Compound  Symmetry  Case  Functional  Remark  Result
trigonal EuBe2As2  P-3m1  -  r²SCAN+rVV10  -  volume 18.2 Å3/atom
MgHg  Pm-3m  (110) surface  r²SCAN  -  surface energy per unit area 0.60 J/m²
hexagonal SmIr3B2  P6/mmm  -  r²SCAN  4f moments left out  net magnetic moment μ 0.00 μB per atom
hexagonal BaAuBi (10-13) surface  P6_3/mmc  -  r²SCAN+rVV10  -  surface energy per unit area 0.78 J/m²
La3Si6N11  P4bm  neutral N vacancy, N-rich  r²SCAN  -  formation energy 4.66 eV
complex of one Sc impurity and an adjacent vacancy (CN = 4 vacant site) in polar-phase HfO2 with Δμ(O) = −2 eV  -  -  Ours   (r²SCAN, Freysoldt)  -  first-electron thermal trap depth below the CBM 2.03 eV; first-electron relaxation energy 1.11 eV; U (correlation energy) 0.345 eV; Eb 0.613 eV
WSe2 grown at 500 °C (anion share 0.6) with Nb at a doping level of 10^19.9 cm⁻³  -  -  VASP (PBEsol with hybrid band edges)  in holes, at the solubility limit  log10 doping limit (cm⁻³) 19.84
GaAs, doped with 10^19.65 cm⁻³ Be, grown at 850 °C with anion share 0.5  -  -  Ours   (r²SCAN)  -  common logarithm of the number of holes per cubic centimeter 19.65; chemical-potential supersaturation -0.541 eV